Simulation summary

Formula & Space group & System & Functional & Result \\
\hline
InGaPSb & P3m1 & -1.6% biaxial strain in the (0001) plane & PET-OMAD-S (machine-learned potential) & atomic volume 26.3 Å³/atom \\
GeSi$_2$ & I-4m2 & -2% uniaxial strain along [001] & GFN1-xTB (tight binding) & atomic volume 22.6 Å³/atom \\
V$_2$TiWO$_8$ & C2/m & +4.5% uniaxial strain along [100], other dimensions held & PET-OMat-S (machine-learned potential) & ΔE vs. the undeformed cell 16.62 meV/atom; applied uniaxial stress (σ > 0 for tension) 10.22 GPa \\
Al$_3$InAs$_4$ & Amm2 & - & GW (G0W0 from PBE) & calculated direct gap E$_g$,dir 1.844 eV \\